Simulation summary

formula; case; functional; remark; ⟨dNN⟩ around Si [Å]; deviation of the silicon position from the ideal site [Å]; average distance from the original host atom to its nearest neighbors before substitution [Å]
silicon-doped InAlP2 (P-4m2) containing 6.8×10²⁰ cm⁻³ of substitutional Si_In (6.25% of that sublattice); alloy with chemical order, periodic uncharged dopants, r2SCAN-optimized lattice of the undoped material, site-symmetry group -42m; r2SCAN; not checked against measurements; 2.311; 0.00; 2.538